With r²SCAN+rVV10, we obtain for the reaction SiH4(g) → SiH3* + H* (dissociative adsorption; SiH3 goes to the Al adatom and H to the N rest atom) at an adatom and the nearest rest atom (bare Al and bare N) on AlN (0001̄) surface, 2×2, Al adatoms, otherwise adsorbate-free (1.00 nm² cell) a length of the new Si-Al bond in the product of 2.44 Å and a length of the new H-N bond in the product of 1.02 Å.